{"formula": "ordered In0.25Ga0.75Te0.5S0.5", "sg": "P3m1, no. 156", "case": "at p = 1.5 GPa", "xc": "HSE06+D3(BJ)", "calculated band gap [eV]": 0.7}
{"formula": "ordered Ba0.5Sr0.5PdGaSn2", "sg": "Amm2, no. 38", "xc": "r2SCAN+rVV10", "volume [Å³ per atom]": 24}
{"formula": "rhombohedral bismuth(III) telluride", "sg": "R-3m, no. 166", "case": "+3% [11-20] uniaxial strain", "xc": "HSE06+D3(BJ)", "calculated smallest direct gap [eV]": 0.460, "energy relative to the unstrained cell [meV/atom]": 4.727, "uniaxial stress, positive in tension [GPa]": 1.545, "lab value": "unstrained Bi2Te3 (R-3m): smallest direct gap = 0.18 eV"}
{"formula": "KScSSe", "sg": "P3m1, no. 156", "xc": "DFT (r2SCAN)", "formation energy [eV per atom]": -1.9}
{"formula": "LaYMn2Co2Sb4", "sg": "C222", "xc": "MACE-MPA-0 (machine-learned potential)", "remark": "doubtful: it relaxed to a cell whose proportions differ from the given one's by over 8%", "lowest optical phonon at the zone centre (negative if imaginary) [cm⁻¹]": 31.97}
{"formula": "TiZrWN3", "sg": "P-6, no. 174", "xc": "DFT (r2SCAN)", "resistivity at 300 K [μΩ cm]": 43}
{"formula": "WMo2Al", "sg": "Ama2, no. 40", "xc": "EAM (force field)", "shear modulus (Hill average) [GPa]": 108.2, "Young's modulus (Hill average) [GPa]": 283.4, "Poisson's ratio (Hill average)": 0.310, "longitudinal speed of sound in a polycrystal [km/s]": 6.224, "transverse speed of sound in a polycrystal [km/s]": 3.268, "elastic Debye temperature [K]": 427.4}
{"formula": "ScAgZnAl", "sg": "F-43m, no. 216", "case": "+3% isotropic strain within the (001) plane", "xc": "DFT (r2SCAN)", "remark": "doubtful: the average over energy may be far from the value at the Fermi level itself, and can even change the other way", "density of states within about 0.2 eV of the Fermi level [states/eV per atom]": 0.306}
{"formula": "Ag3SO4F", "sg": "P-43m, no. 215", "case": "-1% [110] uniaxial strain", "xc": "hybrid DFT (HSE06)", "calculated band gap [eV]": 2.6}
{"formula": "TiGaSi", "sg": "Cmcm, no. 63", "case": "-0.8% [010] uniaxial strain", "xc": "hybrid DFT (HSE06)", "lowest optical phonon at the zone centre (negative if imaginary) [cm⁻¹]": 109.1}
{"formula": "CuGeF6", "sg": "P-1, no. 2", "case": "-0.5% isotropic strain within the (001) plane", "xc": "DFT (PBEsol)", "lowest optical phonon at the zone centre (negative if imaginary) [cm⁻¹]": 104.7}
{"formula": "LuRu2B2", "sg": "I4/mmm, no. 139", "xc": "OFR2", "volume [Å³ per atom]": 14}
{"formula": "ordered Mg0.5Cd0.5S0.5Se0.5", "sg": "P3m1, no. 156", "case": "at p = 2 GPa", "xc": "M06-SX", "calculated band gap [eV]": 2.4}
{"formula": "Ba2Zn4Bi3P", "sg": "C222", "case": "-1.5% biaxial strain in the (001) plane", "xc": "hybrid DFT (HSE06)", "mean in-plane stress, positive in tension [GPa]": -1.704}
{"formula": "BaLa3Pd", "sg": "Pm-3m, no. 221", "case": "fixed BaSr3Pd cell", "xc": "DFT-LDA", "density of states within about 0.2 eV of the Fermi level [states/eV per atom]": 2.415}
{"formula": "Zr3CuAl3Sn2", "sg": "P-62m, no. 189", "xc": "DFT (PBEsol)", "volume [Å³ per atom]": 19}